## cadmium telluride (CdTe)
Boltzmann equation in r2SCAN+rVV10 results
wave-like tunneling fraction of the lattice thermal conductivity at 300 K from the Boltzmann transport equation with r2SCAN: 1.59 %
highest-to-lowest directional ratio of lattice thermal conductivity κ_l at 300 K obtained by solving the BTE with r2SCAN force constants: 1.00
r2SCAN BTE phonon thermal conductivity κ_ph in the direction of poorest heat conduction at 300 K: 5.58 W/m·K
mean relative phonon linewidth at 300 K (BTE, r2SCAN): 2.70 %
Tr(κ_L)/3 at 300 K from DFT (r2SCAN) and the Boltzmann transport equation: 5.58 W/m·K
experiment: thermal conductivity = 6.28 W/(m K)

## Zn₃InAlO₆ (space group R3m)
Boltzmann equation in r2SCAN results
wave-like tunneling fraction of the lattice thermal conductivity at 300 K from the Boltzmann transport equation with r2SCAN: 0.89 %
highest-to-lowest directional ratio of lattice thermal conductivity κ_l at 300 K obtained by solving the BTE with r2SCAN force constants: 2.04
r2SCAN BTE phonon thermal conductivity κ_ph in the direction of poorest heat conduction at 300 K: 15.00 W/m·K
mean relative phonon linewidth at 300 K (BTE, r2SCAN): 1.02 %
directionally averaged lattice contribution to the thermal conductivity at 300 K (DFT, r2SCAN): 25.4 W/m·K